DFT results

Within r2SCAN+rVV10, the reaction C2H4(g) → C2H4* (addition to dangling bonds; one C atom bonds to each site) at two neighbouring rebonded atoms at a step's foot (bare Si and bare Si) on rebonded SB steps on clean Si(001)-(2×1) (4.73 nm² cell) (remark: this method missed its lab check on barriers; no saddle was found; the barrier from the intact adsorbed state is unknown; the steps were kept buckled, though a level form with spins is lower in some methods) is found to have an E_a (relative to the path's starting point) of 0.00 eV.
Within r2SCAN+rVV10, SiCl₄ on clean Ni(111) (coverage 1.20 per nm², intact) (remark: at best metastable, as a reacted form is lower in r2SCAN+rVV10) is found to have a surface preparation energy (distortion to the adsorption geometry) of 0.01 eV, an E(adsorbate in adsorbed geometry) − E(relaxed free adsorbate) of 0.00 eV, an interaction energy of the strained adsorbate and surface in the distortion/interaction analysis of -0.57 eV, a non-local van der Waals contribution to the adsorption energy of -0.43 eV, a zero-point vibrational energy difference upon adsorption of 0.00 eV and a highest harmonic wavenumber of the adsorbate of 616 cm^-1.
Within scalar-relativistic LDA, an isolated pair of neutral Ir and Tl atoms (lowest electronic state found, classical scattering by the repulsive part of the potential, by centre-of-mass energy) (remark: not checked against measurements) is found to have a diffusion cross section at 100 eV of 5.85 Å², a diffusion cross section at 300 eV of 3.93 Å², a diffusion cross section at 1000 eV of 2.33 Å² and a diffusion cross section at 3000 eV of 1.36 Å².
K₃Hg₁₁ (Immm) (r2SCAN structure, axes a < b < c) was studied in r2SCAN + spin-orbit coupling + Boltzmann transport with a constant relaxation time (remark: the same calculation in r2SCAN missed its lab check on Hall coefficients for a constant mean free path; the mean Hall coefficient's sign depends on the scattering that is assumed), where its ordinary R_H (B ∥ a, B → 0, 295 K) equals -5.66 ×10⁻¹⁰ m³/C, its ordinary low-field Hall coefficient R_H for B ∥ b at 295 K (negative for electrons) equals 2.53 ×10⁻¹⁰ m³/C, its weak-field ordinary Hall constant at 295 K for a c-axis field (positive if hole-like) equals -2.08 ×10⁻¹⁰ m³/C and its orientationally averaged weak-field ordinary Hall coefficient at 295 K equals -1.74 ×10⁻¹⁰ m³/C.
Within ωB97M-V/SMD//B3LYP-D4, the formation of SiH₃(OH) and SiH(OH)(OSiH₃)₂ from H₂O and SiH(OSiH₃)₃ in aqueous solution (undissociated molecules at 1 mol/L in pure water, no explicit solvent) (remark: checked against only a few measurements) is found to have a Δ_rG(25 °C) of 6.8 kJ mol⁻¹ and an electronic energy change of the reaction of 21.3 kJ mol⁻¹.
Within HSEsol, a pair made of Sn replacing Ga and Li replacing Zn (Sn_Ga–Li_Zn) in InGaZnO₄ (P2/m) (with its cations ordered, in its lowest form at each charge) (remark: the pair may not be bound; the supercell may bias an open shell's anisotropy; not checked against measurements) is found to have a formation energy shift per percent of tensile biaxial (001) strain, q = +2, at E_F = E_V of 64 meV/% and a dE^f/dε under [100] uniaxial tension, charge state +2, E_F = E_V of -2 meV/%.
Within r2SCAN+rVV10, the ligand transfer F* + SiCl4 → Cl* + SiFCl3, which hands Cl to a top La atom (originally bonded to 9 F; already with 2 Cl in place of as many F) on LaF₃(0001) facet (1.33 nm² cell) (remark: other bonds change too) is found to have an interatomic Cl-La distance in the activated complex (bond made by the reaction) of 3.20 Å, an interatomic Si-F distance in the activated complex (bond made by the reaction) of 1.66 Å, an interatomic Si-Cl distance in the activated complex (bond cleaved by the reaction) of 2.44 Å, a F-La distance at the transition state, a bond that the reaction breaks, shorter of two of 2.49 Å, a F-La distance at the transition state, a bond that the reaction breaks, longer of two of 3.33 Å and a lower bound on the imaginary frequency of the transition state of 52 cm^-1.
Within RPBE + defect scattering theory, a substitutional S impurity (S_Mo) in Mo (Im-3m) is found to have a specific residual resistivity (dilute limit) of 8.60 μΩ cm per at.%.